- nickel monoaluminide (Pm-3m, #221), Al-site Si (Si_{Al}), CsCl type structure, 108-site supercell: DFT (r2SCAN) Bader charge of Si 0.15 e, shortest Si-Ni distance 2.40 Å, displacement of Si off the lattice site 0.00 Å, coordination number of Si 8, relaxation volume -2.1 Å³, isotropic value of the elastic dipole tensor -2.3 eV